Computed values

chalcopyrite MgSnAs2 in I-42d, no. 122 was studied in HSE06, where its assured m*_DOS,h (HSE06) equals 0.46 m_0.